{"formula": "OSrTeZn(11-20) surface", "sg": "P63mc", "case": "10.4 Å film", "xc": "HSE", "theoretical lowest direct bandgap [eV]": 3.147}
{"formula": "Fe4NiPt4(100) surface", "sg": "I4/mmm", "case": "12.1 Å film", "xc": "HISS", "theoretical energy gap [eV]": 0.00}
{"formula": "Li2O4RhSc", "sg": "P2/m", "xc": "GGA-PBEsol", "length of lattice vector a [Å]": 4.995, "lattice parameter b [Å]": 3.072, "lattice constant c [Å]": 5.209}
{"formula": "GeRhZr4", "sg": "I422", "xc": "rev-vdW-DF2", "average DOS within approximately ±0.2 eV of the Fermi level [states/eV per atom]": 0.976}